Benchmark for BaCl2 (Pnma)

Static dielectric constant. Calculations give 9.75 with r²SCAN, 10.45 with PBEsol and 9.227 with LDA. Experiment gives 11.4 (293 K, anhydrous, at 60 MHz), 9.81 (298 K) and 11 (anhydrous).